Simulation summary

formula; case; method; remark; charge state with the lowest formation energy at every Fermi level in the In0.5Ga0.5As gap [e]
interfacial As-vacancy–H complex in the coherently strained In0.5Ga0.5As/InP(001) heterostructure; in the In0.5Ga0.5As, 0.8 Å away from interface 1; r²SCAN; "one site in one model; shallow levels aren't counted"; 0.00